Formula, Space group, Case, Method, Result, lab value
rhombohedral CrMn2ZnO6, No. 146, -0.75% equibiaxial strain in (0001), PBEsol, "largest spin moment on one atom 3.116 μB; energy relative to the unstrained cell 1.147 meV/atom; mean in-plane stress, positive in tension -2.327 GPa", -
rhombohedral AgK4RbAs2, No. 166, -, HLE16, calculated smallest direct gap 1.609 eV, -
tetragonal Zn2GdSiGe, No. 129, -, SCAN+rVV10, density of states within about 0.4 eV of the Fermi level 0.325 states/eV per atom; spin polarisation near the Fermi level -9.35 %; largest spin moment on one atom 6.915 μB, -
monoclinic Pd6Pt2Fe, No. 12, -, AM05, magnetic moment 0.6 μB per atom, -
L10 PtCo, -, "under biaxial strain of -2.25% in the (001) plane, other dimensions fixed", LDA, calculated band gap 0.0 eV, "unstrained PtCo (phase not stated): band gap 0 eV (metallic, no gap)"
TlHf2C MAX phase, -, -, PET-OMAD-S (machine-learned potential), volume 17 Å³ per atom, -
tetragonal FeY2O4, No. 139, under 6 GPa, r²SCAN, magnetic moment 0.4 μB per atom, -
monoclinic Al5ScIn2N8, No. 8, -, r²SCAN, volume 12 Å³ per atom, -